compound, space group, case, functional, remark, initial-state Si 2p binding-energy shift from the perfect crystal (mean over 3 atoms 3.0 Å from the defect's centre) [eV], initial-state Si 2p binding-energy shift from the perfect crystal (mean over 6 atoms 3.1 Å from the defect's centre) [eV], initial-state Si 2p binding-energy shift from the perfect crystal (mean over 3 atoms 3.2 Å from the defect's centre) [eV]
4H-SiC, P63mc, "Ag on Si's site, 4H polytype, charge -3, on the Si site with 4 C at 1.88 to 1.89 Å", r²SCAN, such values missed their lab check; the frozen core may make Si's shifts 10 to 20% too large, -1.34, -1.39, -1.41